Simulation summary

crystal  symmetry  system  theory  result
Gd$_{3}$BiO$_{3}$  C2/m, no. 12  (100) surface  RPBE  energy of hydrogen adsorption with the revised Perdew–Burke–Ernzerhof (RPBE) functional -0.39 eV; energy of sulfur adsorption with the revised Perdew–Burke–Ernzerhof (RPBE) functional -2.00 eV; hydrogen adsorption energy minus sulfur adsorption energy calculated with the RPBE functional 1.61 eV
RhPd$_{2}$  P$\bar{3}$m1, no. 164  (0001) surface  RPBE  energy of hydrogen adsorption with the revised Perdew–Burke–Ernzerhof (RPBE) functional -0.25 eV
Ca$_{3}$Ni$_{2}$In$_{3}$  P$\bar{6}$2m, no. 189  (11$\bar{2}$1) surface, slab: large  RPBE  energy of hydrogen adsorption with the revised Perdew–Burke–Ernzerhof (RPBE) functional -0.477 eV; RPBE adsorption energy of CO -0.96 eV; RPBE-calculated ΔE$_{ads}$(H) − ΔE$_{ads}$(CO) 0.48 eV
Ir4CuB3  Pmmm  (001) surface  RPBE  energy of hydrogen adsorption with the revised Perdew–Burke–Ernzerhof (RPBE) functional -0.58 eV; RPBE adsorption energy of CO -1.729 eV; RPBE-calculated ΔE$_{ads}$(H) − ΔE$_{ads}$(CO) 1.15 eV